With r²SCAN, we obtain for ZrCu2Zn in Fm-3m, no. 225 a density of states within about 0.4 eV of the Fermi energy of 0.352 states/eV per atom.
With DFT-LDA, we obtain for a neutral interstitial H atom (H_i) in TaCu3Zn2 in P4/mmm, no. 123 (calculated in a cell of 24 atoms) a density of states within about 0.4 eV of the Fermi energy of 0.373 states/eV per atom.
With GGA-PBEsol, we obtain for a Sr dopant on a Ca site (Sr_Ca) in CaIr2Sn2 in Cmme, no. 67 (1/6 substitution) a density of states within about 0.4 eV of the Fermi energy of 0.475 states/eV per atom.
With r²SCAN, we obtain for an Al dopant on a Ga site (Al_Ga) (site 1 of 3) in La2Au3ZnGa4 in P-4m2, no. 115 (1/16 substitution) a density of states within about 0.4 eV of the Fermi energy of 0.421 states/eV per atom.
Calculations on a neutral vacant O site (Va_O) (site 4 of 4) in TiRu3O8 in P2/m, no. 10 (calculated in a cell of 48 atoms) with r²SCAN yield a density of states within about 0.4 eV of the Fermi energy of 0.581 states/eV per atom.
With r²SCAN, we obtain for Ba8Sb5Te in I-4 a density of states within about 0.4 eV of the Fermi energy of 0.755 states/eV per atom.
Calculations on Ga substituting for Al (next to 9 Al and 3 Ni) in NiAl in P-3m1 (1 in 27) with r²SCAN yield a density of states within about 0.4 eV of the Fermi energy of 0.704 states/eV per atom.
With WC, we obtain for a Ga dopant on a Cu site (Ga_Cu) in MnPtCu2 in I4/mmm, no. 139 (25% Ga-doped) a density of states within about 0.4 eV of the Fermi energy of 0.368 states/eV per atom, a spin polarization near the Fermi level of -13.61 %, a net magnetic moment of the simulation cell (spin only) of 8.042 Bohr magnetons and a maximum atom-resolved spin moment of 3.647 Bohr magnetons.
Calculations on a Hf dopant on a La site (Hf_La) (8-fold site) in La4CuO7 in C2/m, no. 12 (8.33% Hf-doped) with HSE yield a density of states within about 0.4 eV of the Fermi energy of 0.034 states/eV per atom.
With GGA-PBEsol, we obtain for a Ti dopant on a Hf site (Ti_Hf) in Hf2Ga2Al in P4/mbm, no. 127 (1/16 substitution) a density of states within about 0.4 eV of the Fermi energy of 0.463 states/eV per atom.
With r²SCAN, we obtain for a Co dopant on a Ni site (Co_Ni) in YNi4In in F-43m, no. 216 (1/16 substitution) a density of states within about 0.4 eV of the Fermi energy of 0.761 states/eV per atom, a spin polarization near the Fermi level of -9.46 % and a maximum atom-resolved spin moment of 1.660 Bohr magnetons.
With rSCAN, we obtain for Mg2B in P-3m1, no. 164 a density of states within about 0.4 eV of the Fermi energy of 0.268 states/eV per atom.
With GGA-PBEsol, we obtain for a Lu dopant on a Pd site (Lu_Pd) (site 1 of 2) in TiAl3-type Pd3In in I4/mmm, no. 139 (4.17% Lu-doped) a density of states within about 0.4 eV of the Fermi energy of 0.431 states/eV per atom.
With HSE, we obtain for a neutral vacant Ni site (Va_Ni) in Hf2NiSi3 in Fmmm, no. 69 (calculated in a cell of 36 atoms) a density of states within about 0.4 eV of the Fermi energy of 0.203 states/eV per atom.
Calculations on Hf2Ta3Nb2C7 in I4mm with GGA-PBEsol yield a density of states within about 0.4 eV of the Fermi energy of 0.301 states/eV per atom, a shear modulus (VRH average) of 219.4 GPa, a Young's modulus (Voigt–Reuss–Hill average) of 532.2 GPa, a stiffness matrix element C11 of 589.7 GPa, a stiffness matrix element C12 of 224.6 GPa and a stiffness matrix element C13 of 113.1 GPa.
Calculations on Sn substituting for Ru in Ti4RuAlN2 in P-6m2 (1 in 4) with HSE yield a density of states within about 0.4 eV of the Fermi energy of 0.352 states/eV per atom.